Calculated properties

compound & symmetry & case & functional & remark & result \\
\hline
TS2 for aqueous cleavage of the Si-O bond of SiF3-OSiH3 (SiO2 cluster model) by H2O2 with its O-O bond intact & - & 3 further explicit waters, etchant at 1 mol/L, associative path; at this point: H transfer & ωB97M-V/SMD//B3LYP-D4 & - & Wiberg index of the scissile Si–O bond to the leaving group 0.70; q_IAO(central Si) 2.02 e; net atomic charge of the leaving O from IAO population analysis -1.03 e \\
reaction MoF5* → MoF4* + F* on Si-terminated Mo3Si(110) precovered with 5.9 CH3 per nm² & - & 1.35 nm² cell & RPBE//rev-vdW-DF2 & the layer rearranges into a higher form than its reference, and a lower one may exist; the surface itself rearranges; further bonds break past the saddle; the reactant is unbound in this method, so this means little & activation energy from the adsorbed reactant 0.42 eV \\
aminated monoclinic HfO2(001), with 3.8 bridging NH2 and 3.8 bridging OH per nm², then modified (NH2 replaced by Cl: 3.8 per nm²) & - & recoil ejection of HfCl from the surface, kick along the outward normal to the group HfCl as a whole with ligands that it shared with its neighbours, which has 5 Hf-O and 1 Cl-Hf bonds to the surface and whose Hf lies 2.26 Å below the highest atom, 1.06 nm² cell at 0 K, one trajectory after a recoil of 14.53 eV, the departing fragment being the kicked atoms with any ligands that hung on them, less any that have broken away & r²SCAN molecular dynamics & may be off, as the trajectory didn't conserve energy well & magnetic moment within the departing fragment's atomic spheres at 173.23 fs 0.00 μ_B; magnetic moment within the departing fragment's atomic spheres at 228.42 fs 0.00 μ_B; magnetic moment within the departing fragment's atomic spheres at 277.06 fs 0.00 μ_B; magnetic moment within the departing fragment's atomic spheres at 323.53 fs 0.00 μ_B \\
gaseous Ge(SMe)4 & - & name: tetrakis(methanethiolato)germane & G0W0@ωB97X-D3(BJ)//ωB97X-D3(BJ) & not checked against measurements & negative of the energy of occupied level 13 relative to vacuum, counted from the highest, degenerate levels grouped 20.1 eV; negative of the energy of occupied level 14 relative to vacuum, counted from the highest, degenerate levels grouped 21.3 eV; negative of the energy of occupied level 15 relative to vacuum, counted from the highest, degenerate levels grouped 24.1 eV; negative of the energy of occupied level 16 relative to vacuum, counted from the highest, degenerate levels grouped 24.6 eV \\
CCHNH2(a) → CCHNH(a) + H(a) on CoSi2(110)-Co/Si & - & - & harmonic transition-state theory on RPBE//rev-vdW-DF2 & - & log₁₀ of the forward rate constant kf (s⁻¹) at 200 °C -0.1; log₁₀ of the forward rate constant kf (s⁻¹) at 300 °C 2.0; log₁₀ of the forward rate constant kf (s⁻¹) at 400 °C 3.4; log10 of the reverse reaction rate per site in s⁻¹ at unit coverages and 300 °C 4.7 \\
the reaction cyclo[CH(O)CHCHCHCH]* → (Cp)* + O* on Ir(100) & - & - & RPBE//rev-vdW-DF2 & - & activation energy from the adsorbed reactant 0.65 eV \\
monoclinic ZrO2 & P21/c & N on O's site next to Si on Zr's site, charge 0, spin 1/2, on the O site with 4 Zr at a mean 2.21 Å, about C1 symmetry, nucleus: O with 3 Zr at 2.04 to 2.12 Å, 2.64 Å from the atom with the most spin & HSE06 hybrid DFT & this charge is never the stable one & ¹⁷O principal hyperfine coupling constant (smallest in magnitude) -0.95 MHz; ¹⁷O principal hyperfine coupling constant (middle by magnitude) -1.41 MHz; largest-magnitude principal value of the ¹⁷O hyperfine tensor -6.75 MHz; core contribution to the ¹⁷O Fermi contact term 1.23 MHz \\
VC & Fm-3m & in tension along [100], other stresses relaxed & GGA-PBEsol & past the first instability in r2SCAN & σ_true (tension, ε = 20%) 42.4 GPa; σ_true (tension, ε = 22.5%) 41.2 GPa \\
first intermediate in the aqueous cleavage of the Si-Si bond of SiF2-Si on an edge of a ten-atom cage cut from silicon and capped with H, as on a (100) face (a cluster model of silicon) by OH⁻ with N(CH3)4⁺ & - & 3 further explicit waters, etchant at 1 mol/L, its parts already together, associative path; at this point: adduct & ωB97M-V/SMD//B3LYP-D4 & - & WBI of the Si–Si bond to the leaving group 0.88; q_IAO(central Si) 1.23 e; net atomic charge of the leaving Si from IAO population analysis -0.04 e; Wiberg bond order (WBO) of the new silicon–oxygen bond 0.70 \\
clean Cu2O(111) slab & - & surface Cu atom (bonded to O, and to O of the adsorbate; 0.5 Å below the adsorbate-free surface's top heavy atom; one of 2 alike) beside reacted 2,2,6,6-tetramethyl-3,5-heptanedione (enol) (split into C11H19O2 (on Cu) and H (on O)), coverage 0.81 per nm² & PBEsol ΔSCF on r²SCAN+rVV10 geometries & its lab check passed, but had no case like this; another termination may be more stable; the surface is metastable, as it has a lower form; includes a rearrangement of the slab; its calibration, in a metal, may not carry over; other products may be lower; less sure for a transition metal in a compound & Cu 2p3/2 binding energy (referenced to the vacuum level of the adsorbate-free surface, calibrated to one measured line) 937.58 eV \\
layered hexagonal Al0.67Sc0.33N co-doped with 4.17 cat% Ca and 4.17 cat% Ti, held flat & - & stress-free, one quasi-random Al28Sc16Ti2Ca2N48 cell & r²SCAN+rVV10 & - & effective CN of Ca 4.9; average bond distance of Ca to its bonded neighbors 2.260 Å; effective CN of N 4.5; average bond distance of N to its bonded neighbors 2.028 Å \\
single nitrogen atom on a suspended single-layer 1H-WS2 membrane with one sulfur atom missing from its upper side & - & - & r²SCAN+rVV10 & a lower path may be missing; the atom probably desorbs more easily than it passes & zero-point correction to the barrier to pass through the sheet from where it lands (from above) -0.03 eV \\
gas-phase dissociative ionization e⁻ + Zr(SiH3)(NMe2)3 → Zr(SiH3)(NMe2)2⁺ + NMe2 + 2 e⁻ & - & - & ωB97M-V//ωB97X-D3(BJ) & not checked against measurements & 0 K thermochemical threshold energy 9.83 eV \\
H-passivated 4H-SiC(000-1), one H per surface C, after H→Br exchange of 9.2 atoms per nm² & - & removal of one surface atom as SiBr(g), 0.98 nm² cell & HSE06//r²SCAN+rVV10 & not checked against measurements; a rebuilt layer, which a real surface needn't reach; an upper bound; on the hexagonally stacked one of this polytype's two terraces & minimum removal energy over the sites sampled, any ligands coming from the surface 4.70 eV \\
α-quartz SiO2 & P3221 & Ge on Si's site next to interstitial H, net spin 0 μB at charge +1 and 1 μB at charge 0 & HSE06 hybrid DFT & it has rearranged away from the named sites; one charge is never the lowest (negative U); other motions may carry the capture; one vibration describes it poorly; such barriers missed their lab check, and real ones can be far lower & electron capture barrier from Marcus theory (initial charge state +1) 0.00 eV \\
amorphous 1:4:1 indium-gallium-zinc oxide & - & O atom (bonded to 1 In and 2 Ga at 1.80 to 2.31 Å), defect-free, quenched sample 6 & LAK on r²SCAN geometries & such values missed their lab check; a learned potential made the glass; the sign means little, as η is near 1 & ¹⁷O quadrupole coupling constant (C_Q) 4.97 MHz \\